ZrRhPdZn (I-4m2) by r2SCAN → wavelength of the reflectance dip 420 nm, dip reflectivity R_dip 47 %
ZrNb₂Mn₃ (P4/mmm) by r2SCAN → wavelength of the reflectance dip 410 nm, dip reflectivity R_dip 46 %
CaPdP (Pmc2₁) by r2SCAN → wavelength of the reflectance dip 600 nm, dip reflectivity R_dip 45 %
Ba₄PbTeBr₂ (P2/m) by r2SCAN+rVV10 → wavelength of the reflectance dip 440 nm, dip reflectivity R_dip 19 %
Ti₃PtN (I4/mcm) by r2SCAN → wavelength of the reflectance dip 510 nm, dip reflectivity R_dip 45 %
Ba₂Pt₄ZnAs₃ (P4̄m2) by r2SCAN → wavelength of the reflectance dip 440 nm, dip reflectivity R_dip 34 %
Pd₅Se₈ (F4̄3m) by r2SCAN → wavelength of the reflectance dip 520 nm, dip reflectivity R_dip 48 %
Ba₃Cu₄Al₄ (I4̄3m) by r2SCAN → wavelength of the reflectance dip 440 nm, dip reflectivity R_dip 48 %
Ba3Ga2Sn7 (P2/m) by r2SCAN → wavelength of the reflectance dip 450 nm, dip reflectivity R_dip 56 %
TiMoAl₂ (P4/mmm) by r2SCAN → wavelength of the reflectance dip 460 nm, dip reflectivity R_dip 48 %
SrLa2Te3 (P-3m1) by r2SCAN+rVV10 → wavelength of the reflectance dip 500 nm, dip reflectivity R_dip 14 %
Sc₆Se₅S (C2/m) by r2SCAN → wavelength of the reflectance dip 430 nm, dip reflectivity R_dip 9 %